Computed values

## tetragonal Al₂InAs₃(100) surface in I4̄m2, #119, 4.1 Å thick
SCAN results
EA: 3.68 eV

## rutile-type SiO₂(100) surface, 10.5 Å thick
HSE06@PBE results
EA: 3.46 eV
observed: SiO2 (amorphous): electron affinity 0.9 eV (298 K)